Computed values

With ωB97M-V//ωB97X-D3(BJ), we obtain for gaseous SiHMe2Cl (name: chlorodimethylsilane) a Cl 3p share of the orbital emptied by vertical ionization of 44 %, a C 2p share of the orbital emptied by vertical ionization of 42 %, a Si 3p share of the orbital emptied by vertical ionization of 5 %, a H 1s share of the orbital emptied by vertical ionization of 4 % and a root-mean-square radius of the orbital emptied by vertical ionization of 2.0 Å.
With DD-PBE0 on HSE06 geometries, we obtain for phosphorus on the silicon site next to carbon on the oxygen site (P_Si–C_O) in quartz (O2Si) (P3221) (charge +1, spin 1, about C1 symmetry, nucleus: O with 1 P at 1.53 Å and 1 Si at 1.66 Å, 2.64 Å from the atom with the most spin) an isotropic ¹⁷O hyperfine coupling a of -8.54 MHz, an axial ¹⁷O hyperfine coupling b (A∥ = a + 2b) of -2.33 MHz, a quadrupole coupling eQVzz/h of ¹⁷O of -7.23 MHz and a net spin on the atom (in its Voronoi cell) of 0.032 electrons.
Calculations on a Zn atom (bonded to 4 O; 3.66 Å from the defect) at interstitial H (charge -1; as a hydroxyl; nearest metals Zn at 2.1 Å, Ga at 2.4 Å, In at 2.5 Å, Zn at 2.6 Å and Zn at 2.7 Å) in amorphous form of InGaZnO4 with r²SCAN (remark: not checked against measurements; a learned potential made the glass; metals trap two of the electrons, and in HSE06 such forms are almost never as stable as charge +1; includes a lasting rearrangement of the glass; without the cell's charged background, about 0.2 eV higher per unit of positive charge; with the core hole its sign may differ) yield an initial-state Zn 1s binding-energy shift (relative to its element's mean in the defect-free film) of 0.07 eV and an initial-state Zn 1s binding-energy shift (relative to the same atom without the defect) of 0.23 eV.
With r2SCAN+rVV10, we obtain for a short-circuited Pt(001)/PbZr0.5Ti0.5O3(001)/Pt(001) capacitor with a tetragonal P4mm film (17 cation planes thick, ending in PbO, ordered alloy, fcc Pt strained to fit the film, abrupt single-domain model, at the interface that the polarization points toward) (remark: not checked against measurements) a distance from the film's outermost cations to the electrode's first plane of 2.61 Å, a buckling of the electrode's first plane of 0.07 Å, a Bader charge of the nearer half of the electrode of -1.76 e/nm², a mean Bader charge of the film's outermost O of -1.20 e and a greatest height of the film's O beyond its outermost cations of -0.29 Å.